Computed values

At the Boltzmann equation in r2SCAN+rVV10 level, 1T-silicon disulfide shows a mean fractional phonon linewidth ⟨Γ/ω⟩ at T = 300 K from r²SCAN of 1.0 %. At the Boltzmann equation in r2SCAN level, SrO2 (I4/mmm) shows a mean fractional phonon linewidth ⟨Γ/ω⟩ at T = 300 K from r²SCAN of 56.9 %.